Simulation summary

We ran DFT (PBEsol) on Sr2RuNbO6 (I4/m) (+0.75% biaxial strain parallel to (001)) and found that its DOS near E_F (about ±0.2 eV) is 0.334 states/eV per atom, its spin polarization near the Fermi level is -69.56 %, its largest atomic spin magnetic moment is 0.748 μB, its total energy per atom referenced to zero strain is 1.186 meV/atom and its average in-plane stress (tensile positive) is 2.432 GPa.

When Fe5Ni3 (C2) (ε_[010] = -4.5%, uniaxial) is calculated with DFT (PBEsol), the distance from Fe to its farthest first-shell neighbor is 2.544 Å and the average lateral strain is 1.928 %.

When SnSi2Ge3 (P3m1) (+1% biaxial strain parallel to (0001)) is calculated with DFT (PBEsol), the DOS near E_F (about ±0.2 eV) is 0.044 states/eV per atom, the total energy per atom referenced to zero strain is 2.116 meV/atom and the average in-plane stress (tensile positive) is 1.502 GPa.

We ran DFT (PBEsol) on ZrTaSiPb (Pmmm) (at a pressure of 12 GPa) and found that its DOS near E_F (about ±0.2 eV) is 0.503 states/eV per atom.

When CoMnP (P-62m) (started as P-62m) is calculated with r2SCAN meta-GGA, the computed E_gap is 0.00 eV.

We ran DFT (PBE) on half-Heusler CuMnSb (remark: not the ground state; without LO-TO splitting) and found that its highest Γ-point phonon frequency is 188 1/cm.

We ran PBEsol+D3(BJ) on Cd2AsCl (P3m1) and found that its cell volume per atom is 27.0 Å^3/atom.

When PZO (Amm2) (-1.6% biaxial strain parallel to (001)) is calculated with DFT (PBEsol), the m_e* is 0.34 m0.